DFT results

* Pd₃InSn₂ in P2₁/m: r2SCAN resistivity × MFP, worst axis 43.6 ×10⁻¹⁶ Ω m²
* Cs₂NaSc₃F₁₂ in R3̄m: r2SCAN V/N 18.0 Å³/atom
* Mg₄MnTa₃N₈ in R3̄m: r2SCAN magnitude of e²qQ/h at the Ta site 698 MHz, frequency of the uppermost Ta NQR line 147 MHz
* NaAc₂InTe₄ in P2/m: r2SCAN+rVV10 Te 5s orbital occupancy per atom 1.7, mean energy of the filled tellurium 5s states measured from the valence band edge -10.85 eV, Te 5p orbital occupancy per atom 4.6, mean energy of the filled tellurium 5p states measured from the valence band edge -2.47 eV
* CoGaWO6 in P42nm: r2SCAN+U in-plane electron effective mass m*ab 1.1 m0, me* along c 2.2 m0
* Mg2RhAg in P4/mmm: r2SCAN formation enthalpy -0.36 eV per atom
* BiMg₂AlO₆ in R3: r2SCAN+SOC valence-band spin splitting Δv 10 meV, spin splitting of the conduction band 0.00 meV
* Li₂PtAl₂ in R3̄m: r2SCAN absorption cross section per unit volume of a small sphere in water from 400 to 700 nm 33 μm²/μm³, absorption cross section per unit volume of a small sphere in water from 700 to 1350 nm 5.9 μm²/μm³
* Y4Al2O9 in P21/c: r2SCAN elastic stiffness constant C46 3.6 GPa
* V3Ni4Ga2 in P-3m1: r2SCAN largest spin magnetic moment in an atom-centered sphere 0.81 μB
* Ti₅Ga₂P₂ in Cmce: r2SCAN 3d-projected local density of states at the Fermi level per eV per titanium atom 1.21, 4s-projected local density of states at the Fermi level per eV per gallium atom 0.027, 4p-projected local density of states at the Fermi level per eV per gallium atom 0.26, 3p-projected local density of states at the Fermi level per eV per phosphorus atom 0.091
* K3NdDy2Se6 in C2/m: r2SCAN+rVV10 shifted to the HSE06 gap (remark: 4f levels left out) energy at which direct absorption first reaches 1 per micrometre 3.39 eV, theoretical excess of the optical onset over the energy gap 0.72 eV, energy at which direct absorption first reaches 10 per micrometre 3.52 eV, direct contribution to the absorption coefficient at 589 nm 0.00 per μm, ideal solar cell efficiency for a 0.5 μm thick absorber with direct absorption only 1.4 %